Calculated properties

MnHf4 [#87] by r2SCAN => cell volume per atom 19.7 A^3/atom
InZn2Ca [#225] by PET-OMAD-S (machine-learned potential) => lowest zone-centre optic mode frequency (negative when imaginary) 116.1 cm^-1